First-principles data

With r2SCAN+rVV10, we obtain for Sr8Sb5Cl (space group I-4) a net magnetic moment μ of 0.00 Bohr magnetons per atom.
With the study of a defect in HSE06 (with r2SCAN+rVV10's lattice and size correction), we obtain for the H interstitial (H_i) in Hg4BeSe5 (space group I-4) an E_f(H_i⁺, E_F = E_VBM) from HSE06 referenced to H2(g) of 0.56 eV.